Calculated properties

Within rev-vdW-DF2, CHCHCCH on Ir(211) is found to have a shortest C–Ir bond length between adsorbate and surface of 2.03 angstrom, a carbon–hydrogen bond length in the adsorbate of 1.10 angstrom and a maximum C–C bond distance in the adsorbate of 1.48 angstrom.